Calculations on the reaction TaCl4(OAc)(g) + e⁻ → TaCl3(OAc)⁻(g) + Cl(g) with B2GP-PLYP-D3(BJ)//ωB97X-D3(BJ) (remark: not checked against measurements; a ground state's spin is unsure) yield a thermochemical threshold E_th(0 K) of 2.55 eV.

With PBE0-D3(BJ)//ωB97X-D3(BJ), we obtain for the gas-phase dissociative ionization e⁻ + GeMe3Cl → GeMe2Cl⁺ + CH3 + 2 e⁻ (remark: not checked against measurements) a thermochemical threshold E_th(0 K) of 10.23 eV.